DFT results

O interstitial in the interfacial region of amorphous Al2O3 on the (-201) surface of β-Ga2O3, 3.1 Å into the amorphous Al2O3 from interface 1, bonded to 2 Al + 1 O at charge +2, bonded to 3 Al at charge -2; HISS (remark: one site in one model; a metastable level in HSE06; its depth differs with its charge; the same calculation in HSE06 missed its lab check); (0/-1) defect level above E_V of β-Ga2O3 4.07 eV; (-1/-2) defect level above E_V of β-Ga2O3 3.08 eV
O vacancy near the amorphous SiO2/β-Ga2O3(-201) interface, 1.3 Å into the amorphous SiO2 from interface 2, at a site bonded to 2 Si; HSE06 (remark: one site in one model; this method missed its lab check); (+2/0) defect level above E_V of β-Ga2O3 3.31 eV; transition level below conduction band of β-Ga2O3 (+2/0) 0.89 eV; +2/0 CTL referenced to the VBM of amorphous SiO2 3.70 eV; E_c − E(+2/0), amorphous SiO2 3.77 eV